Formula & Space group & System & Theory & Remark & CBM effective mass [mₑ] \\
\hline
ordered AlP$_{0.5}$As$_{0.5}$ & R3m & - & DFT-r2SCAN & - & 0.32 \\
SbPbAsO$_6$ & P312 & - & DFT-PBE & - & 0.37 \\
ordered Hf$_{0.75}$Zr$_{0.25}$Se$_2$ & - & sheet & DFT-PBE & doubtful & 0.35 \\
La1 O8 Sc1 Ta2 & I-4, No. 82 & - & DFT-PBEsol & - & 3.51 \\
W$_2$MoS$_4$Se$_2$ & Cm & - & rev-vdW-DF2 & doubtful & 0.59 \\
Hf$_3$S$_5$Se & Cm & - & PBE+D3(BJ) & doubtful & 0.53 \\
magnesium metagermanate & C2/m & - & RPBE & - & 0.33 \\
MgCd$_2$Zn$_3$S$_3$Se$_3$ & P31m & - & DFT-PBE & - & 0.14 \\
ordered WS$_{1.5}$Se$_{0.5}$ & Pm & sheet, 2 ML & r²SCAN+rVV10 & - & 0.31 \\
Ga3Al2P3As2 & R3m & - & DFT (LDA) & - & 0.36 \\
germanium monoxide & P4/nmm & sheet, 2 ML & GLLB-SC & - & 0.52 \\
BaSrHf2O6 & Cmcm & - & DFT-r2SCAN & - & 0.54 \\
Y3LuAl2O9 & P31m & - & RPBE & - & 0.43 \\
Sr$_3$ZrHfTiO$_9$ & Amm2 & - & DFT (LDA) & - & 0.64 \\
antimony telluride & Pnma & - & PBE+D3(BJ) & doubtful & 0.20 \\
ordered Ta$_{0.5}$Nb$_{0.5}$SbO$_5$ & P1 & - & DFT-PBE & - & 0.68 \\
BiSb$_3$Te$_6$ & Cm & sheet, 1 ML & PBE+D3(BJ) & - & 0.10 \\
ordered Sc$_{0.5}$Ga$_{0.25}$Al$_{0.25}$N & P4/mmm & - & DFT-PBEsol & - & 0.29 \\
Li4 N4 Pb1 Sr3 & I-42m, No. 121 & - & DFT-PBE & - & 1.14 \\
cubic cesium silver antimony chloride & - & - & DFT-r2SCAN & - & 0.36 \\
B$_6$P$_5$N & P31m & - & DFT (LDA) & - & 0.34 \\
Cs$_2$PbCdBrCl$_5$ & Pmmm & - & DFT-PBEsol & - & 0.34 \\
r-BN & R3m & sheet, 3 layers & rev-vdW-DF2 & - & 0.50 \\
BiSbI$_6$ & P312 & - & DFT (LDA) & - & 0.32 \\
ordered Mo$_{0.5}$W$_{0.5}$O$_3$ & P4mm & - & rSCAN & doubtful & 0.26 \\
PbSiCS & R3m & sheet, 2 layers & revPBE+D3(BJ)+SOC & doubtful: the differences between the cells may be largely numerical noise or rounding & 0.24 \\
ordered Cd$_{0.25}$Hg$_{0.25}$Zn$_{0.5}$S & Cm & - & DFT-PBEsol & - & 0.11 \\
Sn2GeSi & R3m & - & r²SCAN+D3(BJ) & doubtful: the gap is so narrow that the bands may be inverted & 0.02 \\
GeSb$_2$S$_2$Te$_2$ & R3m & - & rev-vdW-DF2 & - & 0.20 \\
BiSbSeTe2 & R3m & sheet, 1 layer & LAK & - & 0.12 \\
ordered Mg$_{0.75}$Zn$_{0.25}$S & Cmmm & - & BLYP+D3 & - & 0.26 \\
InGaScAlO$_6$ & Cm & - & DFT-PBE & - & 0.33 \\